(010)-oriented BrHNa2O surface in P2_1/m, 5.6 Å slab by DFT (r2SCAN) => surface energy σ 0.4 J m⁻²
(110)-oriented MoTi5 surface in P-1, 10.5 Å slab by DFT (LDA) (remark: doubtful: it includes the strain energy of another functional's geometry) => surface energy σ 2.6 J m⁻²
(001)-oriented Al6Ta surface in I4/mmm, 14.3 Å slab by MS-B86bl (remark: doubtful: it includes the strain energy of another functional's geometry) => surface energy σ 1.2 J m⁻²
(010)-oriented magnesium orthogermanate surface in Pbam, 9.0 Å slab by rigid-ion Morse (force field) => surface energy σ 1.6 J m⁻²